Computed values

B3LYP-D4/C-PCM run on third transition state in the aqueous cleavage of the P-O bond of PO(OH)2-OPO(OH)2 (a cluster model of phosphosilicate glass) by HF, 3 further explicit waters, etchant at 1 mol/L, associative path; at this point: P-O breaks and H transfer finished: P–O(leaving group) distance = 2.157 Å, magnitude of the imaginary wavenumber = 232 1/cm